[hybrid DFT (HSE06)] IrRu8 [I4/mmm]: calculated band gap = 0.00 eV